First-principles data

MoCrSe₄ (No. 187)
functional: r2SCAN+rVV10
V/N: 20.6 Å^3/atom

ReP3 (Pnma), holes
functional: r2SCAN + spin-orbit coupling
remark: The undoped crystal's own electrons and holes change the coefficient by 10 μV/K or more up to 10¹⁸ per cm³ at 300 K, up to 10²⁰ at 600 K and up to 10²⁰ at 900 K, and the second set's often at heavier doping and lower temperature too. Those values, of which some even have their sign reversed, hang on the gap, and on giving electrons and holes the same relaxation time. r2SCAN usually makes a gap too narrow. HSE06 gives these bands a gap of 0.39 eV
thermopower S with 1e+18 carriers/cm³ at 900 K: -50 μV/K
thermopower S with 1e+19 carriers/cm³ at 900 K: -36 μV/K
thermopower S with 1e+20 carriers/cm³ at 900 K: 76 μV/K
thermopower S with 1e+21 carriers/cm³ at 900 K: 112 μV/K